Formula; System; Method; Remark; Stable charge state at the VBM of amorphous HfO₂ [e]; Equilibrium defect charge in the n-type limit, E_F = E_C of amorphous HfO₂ [e]
H-decorated O vacancy near the interface of amorphous HfO₂ on amorphous SiO₂; 2.0 Å into the amorphous HfO2 from interface 1; TASK; "one site in one model; shallow levels aren't counted; the passivant doesn't stay bonded at the defect; a nearby site is lower; a lower state of another sort isn't counted; includes a wider rearrangement of the stack"; 3; -3